{"compound": "RuAsP", "space_group": "P2/m, monoclinic", "method": "r2SCAN+rVV10", "ρ [g/cm^3]": 7.34, "energy above the convex hull of competing phases [meV/atom]": 40, "E_coh [eV atom⁻¹]": 4.98, "observed": "RuAsP (loellingite, Pnnm): density = 7.41 g/cm³ (298 K)"}
{"compound": "Na2S", "space_group": "Pnma", "method": "rev-vdW-DF2", "net spin moment [Bohr magnetons per atom]": 0.00}
{"compound": "Pt₃GaB(02-21) surface", "space_group": "R32, rhombohedral", "method": "DFT (r2SCAN)", "surface energy γ [J/m2]": 1.32}
{"compound": "sulvanite (Cu₃VS₄)", "system": "temperature: 300", "method": "hybrid DFT (HSE06)", "HSE06 lattice thermal conductivity κ_lat in the c direction at 300 K from the phonon Boltzmann equation [W/(m K)]": 7.73}
{"compound": "Cu2GeO3", "space_group": "Cmc21", "method": "Boltzmann equation in r2SCAN", "wave-like tunneling fraction of the lattice thermal conductivity at 300 K from the Boltzmann transport equation with r2SCAN [%]": 15.75, "max/min LTC anisotropy at 300 K (DFT-r2SCAN + BTE)": 1.64, "r2SCAN phonon thermal conductivity κ_ph in the direction of poorest heat conduction at 300 K [W/(m K)]": 1.68, "average phonon linewidth-to-frequency ratio at 300 K from the Boltzmann transport equation with r2SCAN [%]": 4.26, "mean κ_lat at T = 300 K obtained by solving the phonon Boltzmann equation with r2SCAN force constants [W/(m K)]": 2.10}
{"compound": "Tl₂Se₅(010) surface", "space_group": "C2/m, monoclinic", "method": "DFT (r2SCAN)", "surface energy γ [J/m2]": 0.15}
{"compound": "Fe₃Ni₁₃", "space_group": "Im-3m, cubic", "method": "DFT (r2SCAN)", "V/N [Å³ per atom]": 10.8}
{"compound": "Nb₄CoSi", "space_group": "I422, tetragonal", "method": "DFT (r2SCAN)", "ρ [g/cm^3]": 7.98, "E_coh [eV atom⁻¹]": 6.24, "D(E_F) [per eV per atom]": 0.95}